{"formula": "thermal ALD of NiSi on Ni/Si-terminated NiSi(010) (axes b < a < c) from Ni(Me-amd)2, then SiH3CH3", "case": "doses: 10 Pa for 2 s then 100 Pa for 10 s, with 5 s purges, Me-amd: N,N'-dimethylacetamidinate", "xc": "a mean-field microkinetic model on r2SCAN+rVV10//rev-vdW-DF2 (worse than guessing on published processes)", "remark": "this model missed its lab check; growth from the precursor alone may be false; the precursor already loosens a ligand as it lands; the model has no sink for the precursor's carbon, so any that stays limits growth; saturation is unsure, as dense layers rebuild the surface; no growth of NiSi, with solid Si3N4 favoured; that may be false, as this functional puts deposition too far uphill", "net Ni growth per cycle at 100 °C [atoms/nm²]": 0.046, "net Si growth per cycle at 100 °C [atoms/nm²]": 0.023}